According to HSE06, Rh at the Sc position (RhSc) in C-type scandium(III) oxide (Wyckoff 8a site, 6-fold coordinated by O, mean neighbour distance 2.12 Å) has a distance from the Rh atom to its nearest neighbour, O (charge +4) of 1.91 Å, a displacement of the Rh atom from the lattice site (charge +4) of 0.01 Å, a distance from the Rh atom to its nearest neighbour, O (charge +2) of 1.96 Å, a displacement of the Rh atom from the lattice site (charge +2) of 0.00 Å, a distance from the Rh atom to its nearest neighbour, O (charge +1) of 1.98 Å and a displacement of the Rh atom from the lattice site (charge +1) of 0.00 Å.
At the r2SCAN level, Rh at the Al position (RhAl) in magnesium aluminum oxide spinel (Fd-3m, cubic) (remark: this charge state isn't settled) shows a distance from the Rh atom to its nearest neighbour, O (charge +2) of 1.95 Å, a displacement of the Rh atom from the lattice site (charge +2) of 0.00 Å, a distance from the Rh atom to its nearest neighbour, O (charge +1) of 2.00 Å, a displacement of the Rh atom from the lattice site (charge +1) of 0.01 Å, a distance from the Rh atom to its nearest neighbour, O (charge 0) of 2.05 Å and a displacement of the Rh atom from the lattice site (charge 0) of 0.00 Å.